DFT results

[r2SCAN on r2SCAN+rVV10 geometries] amorphous HfO2 with 6.7 OH per nm², intact adsorbed EtSH, coverage 0.84 per nm² (remark: one small patch, and a learned potential made the glass): adsorption-induced vacuum level shift ΔE_vac (relative to the surface without adsorbate) = -0.10 eV
[r2SCAN on r2SCAN+rVV10 geometries] Si(100)-(2×1), with one OH and one H on each dimer, and every OH on the same side of the row, reacted SiHCl3 (split into Cl2H2OSi (with OH from the slab, with no bond to the surface) and Cl (on Si)), coverage 0.85 per nm² (remark: other products may be lower): adsorption-induced vacuum level shift ΔE_vac (relative to the surface without adsorbate) = 0.52 eV
[r2SCAN on r2SCAN+rVV10 geometries] (101) face of alpha-cristobalite SiO2 carrying 4.9 hydroxyls per square nanometre as single silanols, adsorbed product of the step Hf-O-H* + GaMe3 → Hf-O-GaMe2* + CH4 (earlier: HfCl4 binds at O-H and loses Cl as HCl, then H2O replaces the grafted group's Cl with OH, releasing HCl (three times)), 0.61 nm⁻² coverage (remark: the product may have lower forms): adsorption-induced vacuum level shift ΔE_vac (relative to the surface without adsorbate) = -0.51 eV
[r2SCAN on r2SCAN+rVV10 geometries] β-Si3N4 (0001) with surface densities of 6.0 nm⁻² for NH2 and 6.0 nm⁻² for NH, intact adsorbed AlMe3, 0.67 nm⁻² coverage: adsorption-induced vacuum level shift ΔE_vac (relative to the surface without adsorbate) = 1.02 eV